We ran r²SCAN+rVV10 on C12H32O22Yb2 in P-1 and found that its bulk/shear modulus ratio is 2.27, its longitudinal sound velocity is 3.93 km s⁻¹, its shear sound velocity is 2.07 km s⁻¹, its average sound velocity is 2.31 km s⁻¹, its Debye temperature (ΘD) is 338 K and its glass limit of κ_lat is 1.1 W m-1 K-1.
We ran r²SCAN+U+rVV10 on Ba2Cl8MnTl in P-1 and found that its volume is 27.8 Å³ per atom.
When BaGa2Ge2O8 in C2/c is calculated with DFT (r2SCAN), the effective mass of electrons at an angle of 2° to [10−1] is 0.43 m₀ and the electron effective mass perpendicular to that direction is 0.42 m₀.
We ran r²SCAN+rVV10 on Ca3Pd2Sr in C2/m and found that its resistivity–mean free path product along the worst axis is 32.4 ×10⁻¹⁶ Ω m².